Calculated properties

At the DFT-PBEsol level, triclinic CaGe2O5 shows a formation energy from the elements of -2.21 eV atom⁻¹. According to DFT-PBE, ZrSn3GeC3 (R3m, No. 160) has a formation energy from the elements of 0.56 eV atom⁻¹. At the PET-MAD-S 1.6 (machine-learned potential) level, TaNbRu2 (P4/mmm, No. 123) shows a formation energy from the elements of -0.32 eV atom⁻¹. According to DFT (r2SCAN), TaNbO5 (Amm2, No. 38) has a formation energy from the elements of -2.97 eV atom⁻¹. According to PBE+SOC, a 2D sheet of Zr2Ti2S5Se3 (remark: doubtful: it includes the strain energy of another functional's geometry) has a formation energy from the elements of -1.38 eV atom⁻¹. At the DFT-PBE level, Zr4AuP (P4/mcc, No. 124) (remark: doubtful: it includes the strain energy of another functional's geometry) shows a formation energy from the elements of -0.69 eV atom⁻¹. At the DFT-PBEsol level, Sn2SiGeO8 (Immm) (remark: doubtful: it includes the strain energy of another functional's geometry) shows a formation energy from the elements of -1.91 eV atom⁻¹. According to PBE+D3(BJ), a 2D sheet of In3TeSeS (Cm, No. 8) (1L nanosheet) has a formation energy from the elements of -0.36 eV atom⁻¹. At the DFT (LDA) level, a sheet of In2SeS (P-3m1) (1 layer) shows a formation energy from the elements of -0.51 eV atom⁻¹. According to DFT-PBE, cubic Ba2YTaO6 has a formation energy from the elements of -3.20 eV atom⁻¹. According to DFT-PBE, a 2D sheet of As4S3Se3 has a formation energy from the elements of -0.10 eV atom⁻¹. At the PET-OMat-S (machine-learned potential) level, TaNI (P3m1) (remark: doubtful: it includes the strain energy of another functional's geometry) shows a formation energy from the elements of -0.32 eV atom⁻¹. At the DFT (LDA) level, Pt2GeSi (Pmn21) shows a formation energy from the elements of -0.61 eV atom⁻¹. According to DFT (r2SCAN), Mg4Cd3O7 (C2/m, No. 12) has a formation energy from the elements of -2.15 eV atom⁻¹. At the DFT-PBEsol level, InScN2 (P3m1, No. 156) shows a formation energy from the elements of -0.89 eV atom⁻¹. According to DFT-PBE, Hf2Sn3S7Se3 (P3m1, No. 156) (remark: doubtful: it includes the strain energy of another functional's geometry) has a formation energy from the elements of -0.81 eV atom⁻¹.